crystal & space group & method & average distance between Al and its 10 nearest neighbours [Å] & average distance between Ga and its 10 nearest neighbours [Å] \\
\hline
Fe2Al3Ga & C2 & r2SCAN & 2.570 & 2.571 \\